Simulation summary

crystal	space group	system	method	remark	maximum zone-center phonon frequency (no LO-TO splitting) [1/cm]
Cd3Zn3S2Te4	P3m1	shear strain of +1.12% between the [1-100] and [0001] directions	PBEsol	without LO-TO splitting	307
ordered AlAs0.6Sb0.4	Imm2	biaxially strained by +1% in the (001) plane	r2SCAN	without LO-TO splitting	353